compound & symmetry & case & method & remark & result \\
\hline
monoclinic YFeF$_6$ & C2/m & - & PBEsol+DMFT & - & largest lasting moment of a d shell in the paramagnet 4.804 μB; largest instantaneous moment of a d shell 4.822 μB \\
trigonal CaAuAs & P31m & S replacing As (next to 3 Au and 6 Ca), 1 in every 9 substituted & DFT-PBEsol & - & substitution energy -0.44 eV \\
monoclinic Sr$_2$ScTiO$_6$ & C2/m & neutral native O interstitial, pure-element reservoirs, 30-atom supercell & DFT-HSE06 & doubtful: it includes the strain energy of another functional's geometry & defect formation energy -0.58 eV \\
La2Pt4InSi3 & P-4m2 & neutral Si vacancy (4-fold site), 30-atom cell & DFT-r2SCAN & - & density of states within about 0.4 eV of the Fermi level 0.543 states/eV per atom \\
Cs2 Hg1 Sn1 Te4 & I$\bar{4}$2m & - & DFT-HSE06 & - & volume 41.0 Å³/atom \\
V$_2$AlC MAX phase & - & Hf replacing vanadium, 1 in every 16 substituted & DFT-r2SCAN & - & density of states within about 0.4 eV of the Fermi level 0.524 states/eV per atom \\
orthorhombic CoPt$_3$Cu$_2$(110) slab & Pmm2 & film thickness 4.3 Å & DFT-HSE06 & - & work function 5.26 eV \\
monoclinic Al$_8$PAs$_5$Sb$_2$ & Cm & neutral As-on-Al antisite (site 8 of 8), pure-element reservoirs, 48-atom supercell & MS0 & doubtful: it includes the strain energy of another functional's geometry & defect formation energy 1.81 eV \\
trigonal Sc$_3$Cu$_4$Sn$_2$ & P31m & - & DFT-PBEsol & - & density of states within about 0.4 eV of the Fermi level 0.586 states/eV per atom \\
C2 Fe3 Ho1 & P6/mmm & - & DFT-PBEsol & - & lattice constant a 4.952 Å; lattice constant c 2.794 Å; density 9.977 g/cm³; mean distance to the nearest neighbour 2.131 Å; mean distance from C to its 6 nearest neighbours 1.999 Å \\
trigonal NbTi$_2$Si$_3$C$_6$ & P3m1 & In replacing Ti (site 1 of 2), 1 in every 6 substituted & DFT-HSE06 & - & substitution energy 2.34 eV \\
monoclinic Pb$_6$Sn$_2$Se$_2$AsTe$_5$ & Cm & small pair separation & DFT-r2SCAN & - & shortest distance between the two As atoms 4.429 Å \\
trigonal Sn$_3$Ge$_3$Se$_5$Te & P3m1 & neutral native Se interstitial, pure-element reservoirs, 36-atom supercell & AM05 & doubtful: it includes the strain energy of another functional's geometry & defect formation energy 1.59 eV \\
monoclinic Cs$_4$Pb$_4$I$_3$Cl$_9$ & Pm & - & DFT-HSE06 & - & calculated band gap 3.50 eV \\
rhombohedral CuGePSe(11$\bar{2}$0) slab & R3m & film thickness 17.3 Å & DFT-HSE06 & doubtful: it includes the strain energy of another functional's geometry & surface energy 0.46 J/m2 \\
rhombohedral Hg$_2$Zn$_3$S$_3$Se$_2$ & R3m & neutral native Zn interstitial, pure-element reservoirs, 40-atom supercell & DFT-PBEsol & - & defect formation energy 1.98 eV \\
tetragonal CaCu$_2$As$_2$(100) slab & P4/nmm & film thickness 4.1 Å & DFT-HSE06 & - & density of states within about 0.2 eV of the Fermi level 0.372 states/eV per atom \\
tetragonal LaMnNP & P4/nmm & neutral P vacancy, simulation box of 32 atoms & DFT-PBEsol & - & density of states within about 0.4 eV of the Fermi level 0.495 states/eV per atom; spin polarisation near the Fermi level -15.11 %; net spin moment of the cell 12.87 μB; largest spin moment on one atom 1.871 μB \\
rhombohedral BaSrBiAt(11$\bar{2}$0) slab & R3m & film thickness 10.0 Å & DFT-r2SCAN & - & electron affinity 2.49 eV \\
tetragonal Ti$_5$Co$_4$Cu & P4/mmm & - & DFT-r2SCAN & - & volume 13.6 Å³/atom \\
monoclinic MgAgF$_4$ & P2$_1$/c & - & DFT-PBEsol & - & lattice constant a 5.697 Å; lattice constant b 4.899 Å; lattice constant c 5.671 Å \\
monoclinic CaLaAgTe$_3$(010) slab & P2$_1$/m & film thickness 8.7 Å & HSE12s & - & calculated smallest direct gap 1.711 eV \\
trigonal ZrTaSe$_4$ & P$\bar{3}$m1 & Bi replacing Se (next to 3 Ta), 1 in every 16 substituted & PET-OMat-S (machine-learned potential) & doubtful: it includes the strain energy of another functional's geometry & substitution energy 1.86 eV \\
hexagonal YRh$_6$Si$_4$ & P$\bar{6}$m2 & neutral Rh vacancy (4-fold site), pure-element reservoirs, 33-atom supercell & AM05 & doubtful: it includes the strain energy of another functional's geometry & defect formation energy 2.42 eV \\
cubic Mg$_7$Sc & Fm$\bar{3}$m & Hf replacing Sc, 1 in every 8 substituted & optPBE-vdW & doubtful: it includes the strain energy of another functional's geometry & substitution energy 0.67 eV \\
monoclinic Cd$_3$S$_2$Se(010) slab & Cc & film thickness 3.6 Å & DFT-PBEsol & - & electron affinity 3.81 eV \\
tetragonal Pd$_2$In$_3$(100) slab & P4/mbm & film thickness 7.3 Å & DFT-HSE06 & - & calculated band gap 0.00 eV \\
monoclinic BaBiO$_3$ & C2/m & - & DFT-HSE06 & - & calculated widest gap near the Fermi level 0.925 eV; calculated gap between filled and empty levels 0.925 eV \\
tetragonal CaCo$_2$As$_2$ & I4/mmm & neutral Co vacancy, simulation box of 25 atoms & DFT (LDA) & - & density of states within about 0.4 eV of the Fermi level 0.767 states/eV per atom; spin polarisation near the Fermi level -1.95 %; net spin moment of the cell 4.098 μB; largest spin moment on one atom 0.591 μB \\
monoclinic Pt$_2$Cu$_3$Al$_4$ & P2/m & neutral B at an interstitial site, pure-element reservoirs, 36-atom supercell & MACE-MPA-0 (machine-learned potential) & - & defect formation energy 0.78 eV \\
B2 Ba1 Be2 F2 O6 Zn1 & P$\bar{3}$ & neutral vacancy on the fluorine sublattice, 42-atom simulation cell & DFT-PBEsol & - & net spin moment of the cell 1 μB; largest spin moment on one atom 0.045 μB \\
tetragonal Ti$_2$C & I4$_1$/amd & Fe replacing Ti, 1 in every 16 substituted & optB88-vdW & doubtful: it includes the strain energy of another functional's geometry & substitution energy 1.77 eV \\